Simulation summary

According to r2SCAN with semicore states, an O atom (bonded to 2 In and 1 Zn at 1.93 to 2.18 Å) in amorphous InGaZnO4 of low density (4.75 g/cm³) (defect-free, quenched sample 3) (remark: such values missed their lab check; a learned potential made the glass; the sign means little, as η is near 1) has a quadrupole coupling C_Q of ¹⁷O of -4.19 MHz.